Calculated properties

When the C-O pair (C$_{Al}$–O$_{i}$) in α-aluminium oxide in #167 (charge -1, atom: Al with 6 O at 1.82 to 2.20 Å, 3.2 Å from the defect) is calculated with HSE06 ΔSCF on r2SCAN geometries (remark: such values missed their lab check, which had only other elements), the core-level Al 2p binding-energy shift (relative to the perfect crystal) is 0.13 eV.